{"compound": "Sb3GaS4Te2", "space_group": "Cm, #8", "method": "LDA", "theoretical E_gap [eV]": 0.00}
{"compound": "RbSr2TaO5", "space_group": "Immm", "method": "evGW0@r²SCAN", "theoretical E_gap [eV]": 5.51}
{"compound": "AlGaB2N4", "space_group": "R3m, #160", "system": "-1% biaxial strain parallel to (0001)", "method": "HLE17", "theoretical E_gap [eV]": 3.64}
{"compound": "AlGa3InN5", "space_group": "R3m, #160", "system": "biaxially strained by +1.6% in the (0001) plane, cell otherwise fixed", "method": "r²SCAN+D4+SOC", "theoretical E_gap [eV]": 1.14}
{"compound": "Al4P3Sb", "space_group": "Pmm2, #25", "method": "HSE06", "theoretical E_gap [eV]": 1.08}
{"compound": "NaLiBeS2", "space_group": "Ima2", "method": "HISS", "theoretical E_gap [eV]": 5.62}
{"compound": "PdBaO3", "space_group": "P6322, #182", "method": "HSE06", "theoretical E_gap [eV]": 3.38}
{"compound": "LiNiBr4", "space_group": "I-4", "method": "PBEsol+SOC", "remark": "not the ground state", "theoretical E_gap [eV]": 0.42}
{"compound": "GaIrHfMg", "space_group": "F-43m, #216", "method": "HSE06", "theoretical E_gap [eV]": 1.54}
{"compound": "Mg2B2C", "space_group": "C2/m, #12", "method": "r²SCAN", "theoretical E_gap [eV]": 0.00}
{"compound": "HgCdMg2Te4", "space_group": "Pm, #6", "method": "DD-r²SCANH", "theoretical E_gap [eV]": 1.82}
{"compound": "AlIn3As2P2", "space_group": "P3m1, #156", "method": "vdW-DF-cx", "theoretical E_gap [eV]": 0.47}